crystal  symmetry  method  calculated band gap Eg [eV]
NpGa₂  C2/m  r2SCAN  0.00